| Formula | System | Method | Remark | E_CBM − E_vac for the slab's top half [eV] |
|---|---|---|---|---|
| chlorine-modified α-quartz SiO2(0001), obtained from the bare siloxane-terminated surface by replacing 3.5 O/nm² with 2 Cl apiece | 1.44 nm² supercell | r2SCAN+rVV10 | a rebuilt layer, which a real surface needn't reach | -1.52 |